compound, space group, functional, result
KCr(SO₄)₂, P3̄, r2SCAN+U, modulus of rigidity 28.1 GPa; Young modulus 64.5 GPa; transverse contraction ratio 0.15; mass density 2.97 g/cm^3; bulk modulus (K) 26.9 GPa; universal anisotropy index A^U 1.6
BaCa2Ga2, C2/m, r²SCAN, mean atomic volume 34 Å³ per atom
lanthanum platinum phosphide (La₂Pt₆P₃), I4₁/amd, r²SCAN, reflectance trough wavelength 490 nm; minimum reflectance of the dip 40 %
AgIn5Ga4, P4/mmm, r²SCAN, mass density 7.32 g/cm^3
V₈Al₄C₃N, P3̄m1, r²SCAN, E_f -0.7 eV per atom
calcium tin selenide (Ca₂SnSe₄), Pbam, r2SCAN+SOC, r2SCAN band gap with spin-orbit coupling 0.37 eV
Tl₃SCl, C2/m, r2SCAN+rVV10, computed minimum direct energy gap 1.28 eV; computed energy gap including spin-orbit interaction 0.27 eV
NbFeGe, Amm2, r²SCAN, niobium 4d occupation number per atom 4.4; Nb 4d-band center vs. EF (occupied states) -2.82 eV; iron 3d occupation number per atom 6.8; Fe 3d-band center vs. EF (occupied states) -2.80 eV; germanium 4s occupation number per atom 1.3; Ge 4s-band center vs. EF (occupied states) -10.10 eV